Simulation summary

Calculations on AsRh₄Sb₃Ti₄ (P4̄3m) with LAK yield a cell volume per atom of 19.1 Å³/atom.
With GGA-PBEsol, we obtain for Li2ThAs2 (P-3m1) a bulk elastic modulus of 56 GPa.